GW (G0W0 from r2SCAN) gives a sheet of TlGeF2Br (P21/m) (1 layer) (remark: doubtful: the cell may not be fully relaxed) a computed smallest direct gap of 5.341 eV.

r2SCAN meta-GGA gives HfTa2TiSi2 (Pmc21, No. 26) a transverse speed of sound in a polycrystal of 3.484 km/s and an elastic Debye temperature of 451.3 K.